Computed values

* KNa2ScBr6 in R3, neutral Br vacancy (next to 1 Sc), 40-atom cell: rSCAN net μ_spin per cell 1 Bohr magnetons, max. atomic spin moment ms 0.399 Bohr magnetons
* tetragonal SrTiO3, As atom occupying a Ti lattice site (As_Ti), substitution level 1/8: AM05 (remark: doubtful) net μ_spin per cell 0.000 Bohr magnetons, max. atomic spin moment ms 0.000 Bohr magnetons